At the BEEF-vdW level, WMoTiC3 in P-6 shows a lowest optical phonon at the zone centre (negative if imaginary) of 153.8 cm⁻¹. According to PET-MAD-S 1.6 (machine-learned potential), Sr2Si3Al5 in P-4m2 has a lowest optical phonon at the zone centre (negative if imaginary) of 73.44 cm⁻¹. According to PBEsol+SOC, Pd3Cu in Pm-3m has a lowest optical phonon at the zone centre (negative if imaginary) of 154.1 cm⁻¹. According to GAM, CaS3 in Aea2 (-2.25% equibiaxial strain in (001)) has a lowest optical phonon at the zone centre (negative if imaginary) of 43.92 cm⁻¹, a mean electronic relative permittivity of 5.032 and a long-wavelength refractive index (mean over directions) of 2.243. At the DFT-PBEsol level, ordered Nb0.4Ta0.6 in C2/m (cell parameters taken from Nb2Mo3) shows a lowest optical phonon at the zone centre (negative if imaginary) of 88.83 cm⁻¹. At the PET-MAD-S 1.6 (machine-learned potential) level, InGa3As2Bi2 in Amm2 (remark: metallic, and in good metals electrons carry most of the heat; the lattice part leaves out scattering by electrons, so may be too high) shows a lowest optical phonon at the zone centre (negative if imaginary) of 36.93 cm⁻¹, a mean lattice thermal conductivity at 300 K of 7.414 W/(m K) and a mean lattice thermal conductivity at 300 K with a single isotope of each element of 7.447 W/(m K). At the DFT-HSE06 level, WRu2Zn in Fm-3m (at 2.5 gigapascals) shows a lowest optical phonon at the zone centre (negative if imaginary) of 143.1 cm⁻¹. According to DFT-r2SCAN, BiOF in R-3m (on the lattice of ErOF) has a lowest optical phonon at the zone centre (negative if imaginary) of 79.18 cm⁻¹.